crystal, system, functional, remark, result
reduced-density amorphous InGaZnO4 (ρ = 5.24 g cm⁻³), "O atom (bonded to 1 In, 1 Ga and 1 Zn; 3.49 Å from the defect) at an O vacancy holding one H (charge +1; as H on metal; the missing O was bonded to 1 In and 2 Zn; nearest metals Zn at 1.8 Å, In at 2.2 Å, Zn at 2.9 Å, Ga at 3.1 Å and Ga at 3.2 Å)", LAK on r²SCAN geometries, such values missed their lab check; a learned potential made the glass, nuclear quadrupole coupling constant C_Q of ¹⁷O 4.36 MHz
aqueous oxidation of the Si-Si bond of SiH(OH)-SiH2 in the ring SiH(OH)(SiH2)4 (a cluster model of amorphous silicon) by HO2⁻, "with 3 extra water molecules treated explicitly, 1 mol L⁻¹ etchant, oxidation via a multistep mechanism", B3LYP-D4/C-PCM, this method missed its lab check, "Gibbs free energy rise ΔG (25 °C, between the two barrier-defining points of ωB97M-V) 42.0 kJ mol⁻¹"